DFT-HSE06 run on ZrSSe (space group Pnma) (remark: doubtful: it includes the strain energy of another functional's geometry) finished: formation enthalpy = -1.54 eV atom⁻¹
DFT-r2SCAN run on stannite-type copper zinc silicon selenide, neutral antisite zinc on the silicon sublattice, 32-atom host supercell (remark: doubtful: the moment doesn't fit the electron count, so bands are partly filled on this k-mesh) finished: net μ_spin per cell = 0.570 Bohr magnetons, maximum site-projected spin moment = 0.036 Bohr magnetons